Crystal & System & Method & Remark & Gallium-69 hyperfine parameter along the principal axis of weakest coupling [MHz] & ⁶⁹Ga A-tensor eigenvalue of intermediate magnitude [MHz] & Gallium-69 hyperfine parameter along the principal axis of strongest coupling [MHz] \\
\hline
wurtzite gallium mononitride & substitutional Pt on the Ga site, charge +1, spin 1, about Cs symmetry, nucleus: Ga with 4 N at 1.93 to 1.96 Å, 3.22 Å from the atom with the most spin & hybrid DFT (HSE06) & the ground state is unsure; the isotropic part lacks core polarization & -17.8 & -19.7 & -19.8 \\